DFT results

- amorphous ternary oxide containing indium and zinc in a mole ratio of 5 to 1, In atom (bonded to 6 O; 3.70 Å from the defect) at interstitial H (charge -1; as H on metal; nearest metals In at 1.8 Å, In at 2.1 Å, In at 2.8 Å, In at 3.1 Å and In at 3.2 Å): DFT (r2SCAN) (remark: such values missed their lab check, which had only other elements; a learned potential made the glass; usually not the lowest form at this charge; the sign means little, as η is near 1) C_Q (e²qQ/h) of ¹¹⁵In -200 MHz, asymmetry parameter η of the electric field gradient tensor 0.99
- amorphous ternary oxide containing indium and gallium in a mole ratio of 3 to 1, In atom (with a share of the trapped electrons; neighbours O at 2.10, 2.15 and 2.24 Å; nearest metal In at 2.95 Å; 3.26 Å from the defect) at interstitial H (charge -1; as a hydroxyl; nearest metals Ga at 2.3 Å, In at 2.7 Å, In at 2.8 Å, In at 2.9 Å and In at 3.1 Å): LAK on r²SCAN geometries (remark: such values missed their lab check, which had only other elements; a learned potential made the glass; metals trap two of the electrons, and in HSE06 such forms are almost never as stable as charge +1; includes a lasting rearrangement of the glass) C_Q (e²qQ/h) of ¹¹⁵In -290 MHz, asymmetry parameter η of the electric field gradient tensor 0.80
- amorphous ternary oxide containing indium and gallium in a mole ratio of 2 to 1, In atom (bonded to 6 O at 2.11 to 2.27 Å), quenched sample no. 7, free of defects: HSE06 on r²SCAN geometries (remark: such values missed their lab check, which had only other elements; a learned potential made the glass) C_Q (e²qQ/h) of ¹¹⁵In -146 MHz
- amorphous mixed oxide of indium, gallium and zinc in the atomic proportions 3:2:1, In atom (with a share of the trapped electrons; neighbours O at 2.15, 2.21, 2.28 and 2.58 Å; nearest metal In at 2.79 Å; 4.69 Å from the defect) at interstitial H (charge -1; as a hydroxyl; nearest metals Ga at 2.4 Å, In at 2.8 Å, In at 3.0 Å, In at 3.2 Å and Ga at 3.2 Å): DFT (r2SCAN) (remark: such values missed their lab check, which had only other elements; a learned potential made the glass; it may ionize in a larger cell; metals trap two of the electrons, and in HSE06 such forms are almost never as stable as charge +1; includes a lasting rearrangement of the glass) C_Q (e²qQ/h) of ¹¹⁵In -182 MHz, asymmetry parameter η of the electric field gradient tensor 0.73
- amorphous ternary oxide containing indium and zinc in a mole ratio of 2 to 1, In atom (bonded to 6 O at 2.12 to 2.47 Å), quenched sample no. 8, free of defects: DFT (r2SCAN) (remark: such values missed their lab check, which had only other elements; a learned potential made the glass) C_Q (e²qQ/h) of ¹¹⁵In 282 MHz, asymmetry parameter η of the electric field gradient tensor 0.55
- amorphous ternary oxide containing indium and gallium in a mole ratio of 1 to 1, In atom (bonded to 6 O; to 5 O without the defect; 2.74 Å from the defect) at interstitial H (charge +1; as a hydroxyl; nearest metals In at 2.5 Å, Ga at 2.7 Å, In at 2.7 Å, In at 2.8 Å and Ga at 2.9 Å): DFT (r2SCAN) (remark: such values missed their lab check, which had only other elements; a learned potential made the glass) C_Q (e²qQ/h) of ¹¹⁵In -374 MHz, asymmetry parameter η of the electric field gradient tensor 0.52